DFT results

| crystal | symmetry | system | functional | remark | result |
|---|---|---|---|---|---|
| NbRh2Al3 | P4/mmm | - | OFR2 | - | N(E) within ~0.4 eV of EF 0.379 states/eV per atom |
| V3Ru5 | Pbam, No. 55 | Mo_V defect (8-fold site), 1-in-12 replacement | hybrid DFT (HSE06) | doubtful: it includes the strain energy of another functional's geometry | ΔE_sub 1.49 eV |
| KLuW2O8 | C2/c | neutral O vacancy (site 3 of 4), 48-atom cell, from the pure elements | hybrid DFT (HSE06) | doubtful: it includes the strain energy of another functional's geometry | E_f 5.48 eV |
| Ru5Al6 | C2/m | Ni substituting for Al (13-fold site), 1 in 18 | DFT (PBEsol) | - | N(E) within ~0.4 eV of EF 0.782 states/eV per atom |